Simulation summary

Calculations on Ni4LaB [#191] (r2SCAN structure) with r2SCAN with spin–orbit coupling yield a mean Fermi velocity of 3.84 ×10⁵ m/s.

With ωB97M-V//r2SCAN+rVV10, we obtain for an inhibitor layer of pinacolborane (bound by HBpin + H* → BC6H12O2* + H2) on amorphous HfO2 with 6.7 OH per nm² (1.19 nm² cell) (remark: r2SCAN+rVV10 missed its lab check on layers' densities and losses; one patch of a glass that a learned potential made; sensitive to the site) a reaction energy per added molecule (from 0 to 0.8 per nm²) of -1.90 eV, a reaction energy per added molecule (from 0.8 to 1.7 per nm²) of -1.62 eV and a reaction energy per added molecule (from 1.7 to 2.5 per nm²) of -1.54 eV.

Calculations on the reaction Rh(cod)(Cp)* → Rh(cyclo[CCHCHCHCH])(cod)* + H* on Rh(111) precovered with 3.8 NH per nm² (1.57 nm² cell, cod: 1,5-cyclooctadiene) with optB88-vdW//rev-vdW-DF2 (remark: the same calculation in rev-vdW-DF2 missed its lab check on clean surfaces' barriers; it binds differently on the clean surface) yield an energy of the transition state less that on the clean surface, both relative to the gas of 0.20 eV.

Calculations on an isolated [2-1-10] wire in vacuum, 1.53 nm in diameter, of Os [#194] (36 atoms per repeat, 300 K, current along the wire) with PBEsol + non-self-consistent spin-orbit coupling on rescaled r2SCAN geometries (remark: not checked against measurements) yield a ballistic conductance (Fermi level shifted by -0.2 eV) of 30.5 G₀, a ballistic conductance (Fermi level shifted by -0.1 eV) of 31.6 G₀, a ballistic conductance (Fermi level shifted by +0.1 eV) of 29.6 G₀ and a ballistic conductance (Fermi level shifted by +0.2 eV) of 27.7 G₀.

Calculations on a Zn atom (bonded to 4 O; to 5 O without the defect; 3.73 Å from the defect) at an O vacancy holding two H (charge +2; as one H on metal and a hydroxyl; the missing O was bonded to 2 In and 1 Ga; nearest metals Ga at 1.8 Å, In at 2.3 Å, In at 2.4 Å, Ga at 3.2 Å and In at 3.4 Å) in InGaZnO4 in a low-density amorphous state at 5.24 g/cm³ with HSE06 on r2SCAN geometries (remark: such values missed their lab check; a learned potential made the glass) yield a quadrupole coupling C_Q of ⁶⁷Zn of 16.8 MHz.

With r2SCAN+rVV10, we obtain for H2O adsorbed on a full inhibitor layer of (dimethylamino)trimethylsilane (bound by SiMe3(NMe2) + H* → SiC3H9* + C2H7N; 0.7 per nm²) on methylated amorphous SiO2 (a model of SiOCH), with 2.8 Si-CH3 and 1.4 OH per nm² (1.45 nm² cell) (remark: one patch of a glass that a learned potential made; the slab may have a lower form) a shortest distance from the molecule's H to the surface's O of 2.17 Å and a net Bader charge of the adsorbed molecule of -0.02 e.

Calculations on the reaction cyclo[C(CHC)CHCHCHCH]* → cyclo[C(CHC)CCHCHCH]* + H* on Ru(0001) with optB88-vdW//rev-vdW-DF2 (remark: the same calculation in rev-vdW-DF2 missed its lab check) yield an activation barrier from the adsorbed reactant of 1.31 eV.

With ωB97M-V/SMD//B3LYP-D4, we obtain for the first intermediate in the aqueous cleavage of the Hf-O bond of Hf(OH)3-OHf(OH)3 (a cluster model of HfO2) by F⁻ (no further explicit waters, etchant at 1 mol/L, a path on which the metal first binds the new group; at this point: with the bond whole and a new group other than water on the metal) a Hf-O Wiberg bond order (bond to the leaving group) of 0.79, an intrinsic atomic orbital charge on the central Hf of 1.78 e, an intrinsic atomic orbital charge on the leaving O of -0.88 e and a Hf-F Wiberg bond order (new bond) of 0.60.

Calculations on MoOBr4 adsorbed on Mo(321) with RPBE//rev-vdW-DF2 (remark: the same calculation in rev-vdW-DF2 missed its lab check on binding energies; some starts fell apart, so it may be short-lived) yield a harmonic free energy of adsorption at 10 Pa (200 °C) of -3.08 eV, a harmonic free energy of adsorption at 10 Pa (300 °C) of -2.80 eV and a harmonic free energy of adsorption at 10 Pa (400 °C) of -2.53 eV.

Calculations on tetragonal P42/nmc ZrO2 co-doped with Ga on 12.5% of cation sites and F on 6.25% of anion sites (stress-free, one quasi-random Zr28Ga4O60F4 cell) with r2SCAN+rVV10 (remark: the tetragonal cell is distorted, and is tetragonal only on average) yield a mean Born effective charge of Ga of 3.35 e, a mean Born effective charge of Zr of 5.30 e, a mean Born effective charge of O of -2.59 e and a mean Born effective charge of F of -1.57 e.

With scalar-relativistic r2SCAN, we obtain for the Y + Tl system (two neutral atoms in free space) (lowest electronic state found, head-on collision, by centre-of-mass energy) (remark: not checked against measurements; lacks spin-orbit coupling, which matters here) a distance of closest approach (at 1 eV) of 2.275 Å, a distance of closest approach (at 3 eV) of 2.122 Å, a distance of closest approach (at 10 eV) of 1.852 Å, a distance of closest approach (at 30 eV) of 1.565 Å and a distance of closest approach (at 100 eV) of 1.245 Å.

With r2SCAN-D4//PBE0-D3(BJ), we obtain for the gas-phase reaction Zn(OiPr)2 + H2S → Zn(OiPr)(SH) + iPrOH (remark: not checked against measurements; the reactants first form a complex; the barrier from the reactants' complex may be much higher) an activation enthalpy at 298 K (one step, from separated reactants) of -28.1 kJ/mol.

Calculations on gaseous GeCl2(NH2)2 (name: diaminodichlorogermane) with ωB97M-V//ωB97X-D3(BJ) yield a N 2p share of the orbital emptied by vertical ionization of 86 %, a Cl 3p share of the orbital emptied by vertical ionization of 12 % and a root-mean-square radius of the orbital emptied by vertical ionization of 1.9 Å.

With r2SCAN with semicore states, we obtain for a Ga atom (bonded to 4 O at 1.84 to 1.87 Å) in amorphous phase of In-Ga-Zn-O with 5:1:3 cation stoichiometry (defect-free, quenched sample 4) (remark: such values missed their lab check; a learned potential made the glass) a quadrupole coupling C_Q of ⁷¹Ga of -12.0 MHz.

With DFT (r2SCAN), we obtain for decohesion between adjacent (110) planes in GaAs [#216] (cut between atomic planes 2.00 Å apart, with Ga and As outermost on both sides) a rigid separation energy (at a rigid opening of 1.05 Å) of 1.391 J/m², a rigid separation energy (at a rigid opening of 1.4 Å) of 1.806 J/m², a rigid separation energy (at a rigid opening of 1.9 Å) of 2.165 J/m², a rigid separation energy (at a rigid opening of 2.6 Å) of 2.380 J/m², a rigid separation energy (at a rigid opening of 3.6 Å) of 2.466 J/m² and a rigid separation energy (rigidly separated, far apart) of 2.496 J/m².

With hybrid DFT (HSE06), we obtain for substitutional boron on the carbon site (B_C) in 3C-SiC (3C polytype, charge 0, spin 1/2, about C1 symmetry, nucleus: Si with 3 C at 1.88 to 1.91 Å and 1 B at 1.93 Å, 1.93 Å from the atom with the most spin) (remark: the isotropic part lacks core polarization) an isotropic ²⁹Si hyperfine coupling a of 12.5 MHz and an axial ²⁹Si hyperfine coupling b (A∥ = a + 2b) of -3.18 MHz.

With rev-vdW-DF2//r2SCAN+rVV10, we obtain for the removal of one surface atom as SnCl4(g) on rutile SnO2 with 2.3 substitutions per nm² (2 Cl for one O) on its originally clean (110) facet (1.29 nm² cell) (remark: not checked against measurements; an upper bound; sensitive to the slab's thickness) a removal energy (at the easiest site found, with any ligands taken from the surface) of 7.55 eV.

With DFT-PBEsol, we obtain for beryllium- and silicon-codoped wurtzite AlN, with 8.33% and 8.33% of cation sites occupied, respectively (stress-free, one quasi-random Al40Be4Si4N48 cell) a longitudinal sound speed along c at open circuit of 10.74 km/s.

Calculations on the gas-phase reaction Al(CH3)3 + cyclo[OSiH2OSiH2OSiH2OSiH2] → Al(OSiH2OSiH2OSiH2OSiH2CH3)(CH3)2 (second reactant: a molecular model of a siloxane ring of four Si; surface modeled: silica) with transition-state theory with Eckart tunneling on ωB97M-V//ωB97X-D3(BJ) (remark: not checked against measurements) yield a log10 of the rate constant in cm³ molecule⁻¹ s⁻¹ (100 °C, high-pressure limit) of -20.1, a log10 of the rate constant in cm³ molecule⁻¹ s⁻¹ (200 °C, high-pressure limit) of -19.2, a log10 of the rate constant in cm³ molecule⁻¹ s⁻¹ (300 °C, high-pressure limit) of -18.6 and a log10 of the rate constant in cm³ molecule⁻¹ s⁻¹ (400 °C, high-pressure limit) of -18.1.

With DFT-PBEsol, we obtain for the band of the rock of GeH3 bonded to Ge (2 modes per cell) at the reacting site after the step GeH4(g) + Cl* → GeH3* + HCl(g) (at a surface Ge atom next to Si) on Si(001)(2×1)-Cl (2.4 nm² cell) (remark: not checked against measurements; the product may have lower forms) an infrared intensity (per cell, field normal to the surface) of 0.2 km/mol.

Calculations on MoO2Cl2 adsorbed on a full inhibitor layer of hexafluoroacetylacetone (enol) (bound by Hhfac + NH2* → C5HO2F6* + NH3; 1.7 per nm²), less one molecule per cell, on amorphous Si3N4 film surface with NH2 and NH site densities of 4.3 and 4.3 nm⁻², respectively (1.16 nm² cell, gas at 10 Pa) with transition-state theory on optB88-vdW//r2SCAN+rVV10 (remark: not checked against measurements; one patch of a glass that a learned potential made; the slab has a lower form; with estimated vibrations) yield a log10 of the equilibrium fractional coverage by the intact molecule, ignoring reactions (400 °C) of -5.1.

Calculations on a Ga atom (bonded to 4 O and 1 H; to 4 O without the defect; 1.76 Å from the defect) at an O vacancy holding one H (charge -1; as H on metal; the missing O was bonded to 1 In, 1 Ga and 2 Zn; nearest metals Zn at 1.6 Å, In at 2.0 Å, In at 2.2 Å, Zn at 2.3 Å and Ga at 3.0 Å) in amorphous phase of In-Ga-Zn-O with 4:2:3 cation stoichiometry with DFT (r2SCAN) (remark: not checked against measurements; a learned potential made the glass; it may ionize in a larger cell; metals trap two of the electrons, and in HSE06 such forms are almost never as stable as charge +1; without the cell's charged background, about 0.2 eV higher per unit of positive charge; with the core hole its sign may differ) yield an initial-state Ga 1s binding-energy shift (relative to its element's mean in the defect-free film) of 0.17 eV and an initial-state Ga 1s binding-energy shift (relative to the same atom without the defect) of -0.13 eV.

With rev-vdW-DF2//r2SCAN+rVV10, we obtain for the reaction Sc* + 3 F* + Sn(acac)2(g) → Sc vacancy + ScF2(acac)(g) + SnF(acac)(g) at a top Sc atom (originally bonded to 5 F) on ScF3(100) slab at its fivefold-coordinated site (1.62 nm² cell) (remark: r2SCAN+rVV10 missed its lab check on which materials etch; the vacancy's form may be peculiar to r2SCAN+rVV10) an overall reaction energy per atom removed of 3.97 eV.

With RPBE//rev-vdW-DF2, we obtain for the reaction CH2C* → CHC* + H* on Si-terminated tetragonal MoSi2(112) (remark: not checked against measurements; the surface itself rearranges) a reaction energy (each species adsorbed separately) of -0.11 eV.

With RPBE//rev-vdW-DF2, we obtain for NiSi(111) slab, Ni/Si-terminated, with adsorbed atomic H (remark: the same calculation in rev-vdW-DF2 missed its lab check) a formation energy (against H2(g)) of -0.53 eV.

With hybrid DFT (HSE06), we obtain for a Si atom (bonded to 4 O at 1.60 to 1.63 Å; 6.0 Å into the amorphous SiO2 from the interface) in a stack of amorphous SiO2 film on a β-Ga2O3(-201) substrate (remark: one small model of the interface) an intrinsic-atomic-orbital (IAO) charge of Si (ground state) of 1.84 e.

Calculations on a C atom (bonded to 3 F and C) of intact adsorbed CF3COOH on hydroxylated α-Al2O3(0001) (15.3 bridging OH/nm²) (coverage 0.73 per nm²) with r2SCAN ΔSCF on r2SCAN+rVV10 geometries (remark: its lab check passed, but had no case like this; partly dissociated, with a bond stretched by over 18%) yield a core-level C 1s binding energy (from the vacuum level of the adsorbate-free surface, calibrated to one measured line) of 296.88 eV.

With optB88-vdW//r2SCAN+rVV10, we obtain for an inhibitor layer of methanesulfonic acid (bound by MeSO3H → CH3SO3* + ½ H2) on bare Cu(111) (1.48 nm² cell) (remark: r2SCAN+rVV10 missed its lab check on layers' densities and losses) a reaction energy per added molecule (from 0 to 0.7 per nm²) of -1.07 eV, a reaction energy per added molecule (from 0.7 to 1.3 per nm²) of -1.03 eV, a reaction energy per added molecule (from 1.3 to 2 per nm²) of -1.02 eV, a reaction energy per added molecule (from 2 to 2.7 per nm²) of -1.07 eV, a reaction energy per added molecule (from 2.7 to 3.4 per nm²) of -1.20 eV and a reaction energy per added molecule (from 3.4 to 4 per nm²) of -1.29 eV.

With r2SCAN with semicore states, we obtain for an In atom (bonded to 6 O at 2.10 to 2.50 Å) in amorphous phase of In-Ga-Zn-O with 1:4:1 cation stoichiometry (defect-free, quenched sample 1) (remark: such values missed their lab check, which had only other elements; a learned potential made the glass) a quadrupole coupling C_Q of ¹¹⁵In of -250 MHz.

With r2SCAN with HSE06 band edges, we obtain for Sb on Zr's site in ZrSiO4 [I41/amd] (remark: the host's gap may be too narrow; this method missed its lab check) a transition level above valence band (+1/-1) of 3.19 eV and a transition level below conduction band (+1/-1) of 3.25 eV.

Calculations on one Sc atom on free-standing pristine hexagonal bilayer SiO2 (where it lands) with r2SCAN+rVV10 (remark: this method missed its lab check) yield a distance from the sheet's mid-plane of 2.56 Å.

Calculations on gaseous CF2=C=CF2⁻ (doublet, anion of: tetrafluoroallene) with ωB97X-D3(BJ) yield a C-F bond length of 1.368 Å and a C-C bond length of 1.341 Å.